Simulation summary

With SevenNet-0 (machine-learned potential), we obtain for Pb2SnS3 in P-3m1 a volume of 26.4 A^3/atom.
With MACE-MPA-0 (machine-learned potential), we obtain for AlScLuLaO$_{6}$ in R3, No. 146 a lowest ω$_{opt}$(Γ) (< 0 if imaginary) of 93.89 cm⁻¹.
Calculations on NiCo$_{5}$Ir$_{2}$ in C2/m, No. 12 (+0.8% uniaxial strain along [100]) with DFT-PBEsol yield a maximum first-shell bond length around iridium of 2.560 angstrom and a mean transverse normal strain of -0.190 %.
Calculations on HfZrGe2O8 in P2 with DFT-PBE yield a volume of 12.6 A^3/atom.
Calculations on HfGeSi$_{2}$O$_{8}$ in Pm, No. 6 with DFT-PBEsol yield a volume of 9.4 A^3/atom.
Calculations on V$_{4}$CuCaO$_{12}$ in P$\bar{1}$, No. 2 with DFT-PBE yield a net magnetization of 0.06 μB per atom.
With DFT-PBE, we obtain for LiMg2Pt in Fm-3m (+0.5% biaxial strain in the (001) plane) a DOS within ~0.2 eV of E$_{F}$ of 0.374 states/eV per atom, an average Fermi velocity of 8.106 10⁵ m/s, an E(ε) − E(0) of 0.175 meV per atom and an average of the two in-plane principal stresses (tension taken as positive) of 0.371 GPa.
Calculations on Al$_{4}$P$_{3}$As in Amm2, No. 38 (-3.6% biaxial strain in the (001) plane) with PET-OMat-S (machine-learned potential) yield a volume of 20.7 A^3/atom.
With PET-OMat-S (machine-learned potential), we obtain for Cd$_{2}$AgRh in Fm$\bar{3}$m, No. 225 (remark: without LO-TO splitting) a maximum zone-center phonon frequency (no LO-TO splitting) of 152 cm⁻¹.
Calculations on Mo4Se5S3 in Cm (+0.5% uniaxial strain along [010]) with rev-vdW-DF2 yield a volume of 19.6 A^3/atom.
Calculations on In$_{2}$Cu$_{2}$Se$_{3}$S in C2, No. 5 (+1.6% uniaxial strain along [010]) with DFT-PBE yield a volume of 24.5 A^3/atom.
With PET-OMAD-S (machine-learned potential), we obtain for rock-salt ZrN in Fm-3m (-1% uniaxial strain along [110]) an E(ε) − E(0) of 1.114 meV per atom and a uniaxial stress (+ tensile, − compressive) of -3.015 GPa.